Simulation summary

a-InZnO (In:Zn = 1:5), O atom (bonded to 1 In and 3 Zn; 2.69 Å from the defect) at an O vacancy (charge +2; the missing O was bonded to 1 In and 3 Zn; nearest metals Zn at 2.4 Å, Zn at 2.5 Å, Zn at 2.7 Å, Zn at 3.1 Å and In at 3.1 Å) by r2SCAN (remark: such values missed their lab check; a learned potential made the glass; includes a lasting rearrangement of the glass) → ¹⁷O quadrupole coupling constant (C_Q) -2.10 MHz, EFG tensor asymmetry 0.39
a shorted capacitor of polar (Pca21) ZrO2 (001) between N-ended HfN(111) electrodes, 8 cation planes thick, rock-salt HfN strained to fit the film, abrupt single-domain model, polarization counted from cubic fluorite, at the interface that the polarization points away from by r2SCAN+rVV10 (remark: not checked against measurements; an electrode reconstructed) → interface distance d from the film's terminal cations to the electrode's first atomic layer 3.94 Å, rumpling of the electrode's first atomic plane 0.37 Å, Bader charge summed over the near half of the electrode, per interface area 2.50 e/nm², mean Bader charge q_Bader of the film's outermost O -1.31 e, maximum O–cation rumpling at the film's termination (positive for O outward) 1.27 Å